Computed values

Ir2Ni2GeSi (P4mm); r²SCAN; electronic density of states near the Fermi level (within about 0.2 eV) 0.840 states/eV per atom
Mo2RhCo (Pmmm), +1.2% uniaxial strain parallel to [001]; SCAN+rVV10; electronic density of states near the Fermi level (within about 0.2 eV) 0.555 states/eV per atom; ⟨vF⟩ 5.235 10⁵ m/s